Calculated properties

cubic Ba4Al6O12Te [I-43m] by r2SCAN meta-GGA (remark: doubtful) → hole mass (harmonic mean over directions) 2.132 m_e
triclinic manganese(II) hexafluorotitanate (MnTiF6) [P-1] by r2SCAN meta-GGA (remark: doubtful) → hole mass (harmonic mean over directions) 1.893 m_e
tetragonal Ca3HfTiO7 [I4mm], under 8 GPa by LAK → hole mass (harmonic mean over directions) 1.342 m_e
monoclinic InAlTeS2 [Cm] by DFT-LDA (remark: doubtful: the gap is so narrow that the bands may be inverted) → hole mass (harmonic mean over directions) 0.520 m_e
Be2SnGePAs3 [P1], at 1.5 GPa by DFT (PBEsol) → hole mass (harmonic mean over directions) 0.196 m_e
monoclinic C4H9N7 [P21/m], under 2 GPa by PBEsol+D3 (remark: doubtful) → hole mass (harmonic mean over directions) 6.223 m_e
tetragonal Hf2FePtSb2 [I-42d], (001)-plane biaxial strain: +1.2% by r2SCAN+rVV10 (remark: doubtful) → hole mass (harmonic mean over directions) 0.412 m_e
trigonal KFeAlH6 [P312] by MS2 (remark: doubtful) → hole mass (harmonic mean over directions) 8.549 m_e
monoclinic Mg3Cd2HgTe6 [Cm], uniaxial strain ε = +1.5% along [100] by vdW-DF2 → hole mass (harmonic mean over directions) 0.245 m_e
W2Mo2Se3Te5 [Cm], at 8 GPa by r2SCAN+rVV10 → hole mass (harmonic mean over directions) 1.016 m_e
orthorhombic BiPb2NbO6 [Amm2] by DFT (PBEsol) → hole mass (harmonic mean over directions) 0.613 m_e
triclinic CH3F2NOS [P-1], under 0.5 GPa by r2SCAN+D3(BJ) (remark: doubtful: two programs disagree under rVV10) → hole mass (harmonic mean over directions) 6.096 m_e
rhombohedral TiSn3S7Se [R3m], +2% [0001] uniaxial strain, lateral dimensions fixed by WC (remark: doubtful) → hole mass (harmonic mean over directions) 1.289 m_e
moissanite-6H (carborundum), shear strain of +2.25% between the [1-100] and [11-20] directions by HLE17 → hole mass (harmonic mean over directions) 0.683 m_e, median energy of the optical transitions 8.153 eV; vs experiment: unstrained SiC (6H, P63mc): hole mass 1 m_e (single overall value)
Cd2Zn2SSe3 [R3m] by r2SCAN meta-GGA → hole mass (harmonic mean over directions) 0.323 m_e
tetragonal SrAgTeCl [P4/nmm] by DFT (PBEsol) → hole mass (harmonic mean over directions) 0.464 m_e, shear modulus (Hill average) 7.98 GPa, Young's modulus (Hill average) 22.47 GPa, elastic constant C11 77.29 GPa, elastic constant C12 25.49 GPa
tetragonal GeCO4 [I-4] by DFT (PBEsol) (remark: doubtful) → hole mass (harmonic mean over directions) 3.749 m_e
monoclinic YAgTe2 [C2/m] by DFT (PBEsol) → hole mass (harmonic mean over directions) 0.247 m_e, shear modulus (Hill average) 17.44 GPa, Young's modulus (Hill average) 45.45 GPa, Poisson's ratio (Hill average) 0.303, longitudinal speed of sound in a polycrystal 3.094 km/s
triclinic C7H7IN2S [P-1], under 2 GPa by DFT-LDA → hole mass (harmonic mean over directions) 1.982 m_e
monoclinic Tl2SnSeTe [P21/m] by mTASK → hole mass (harmonic mean over directions) 0.277 m_e
orthorhombic Hf2TiGeO8 [Cmmm] by DFT (PBEsol) → hole mass (harmonic mean over directions) 1.808 m_e, shear modulus (Hill average) 111.5 GPa, Young's modulus (Hill average) 287.7 GPa, Poisson's ratio (Hill average) 0.291, longitudinal speed of sound in a polycrystal 7.082 km/s
tetragonal Ag2MgSnS4 [I-42m] by DFT (PBEsol) → hole mass (harmonic mean over directions) 0.266 m_e
triclinic C22H15F2O6P [P1] by PBEsol+D3(BJ) (remark: doubtful) → hole mass (harmonic mean over directions) 2.946 m_e
CTe2 [P42/mnm] by DFT-LDA (remark: doubtful) → hole mass (harmonic mean over directions) 0.994 m_e